Computed values

Crystal & Space group & Theory & Remark & Formation energy [eV per atom] \\
\hline
NbW$_{2}$Si$_{6}$ & C222 & LDA & - & -0.47 \\
Au5Sn2 & P4/mmm & OFR2 & doubtful: it includes the strain energy of another functional's geometry & -0.01 \\
Cu4Al3 & Immm & PBEsol & - & -0.18 \\
ordered PbSe$_{0.8}$Te$_{0.2}$ & C2/m & HSE06 & - & -0.57 \\
ordered Rb$_{0.5}$Li$_{0.5}$TaO$_{3}$ & Pmm2 & PBEsol & - & -2.70 \\
FeGa & Pm$\bar{3}$m & HSE06 & - & 0.18 \\
LaV2CoIr & Cmcm & BLYP & doubtful: it includes the strain energy of another functional's geometry & -0.42 \\
Rb$_{2}$TeBr$_{4}$ & I4/mmm & r2SCAN+SOC & - & -1.41 \\